First-principles data

According to DFT-PBEsol, AlFeLa2O6 in I4/m, no. 87 (remark: not the ground state; doubtful) has a calculated widest gap near the Fermi level of 0.480 eV.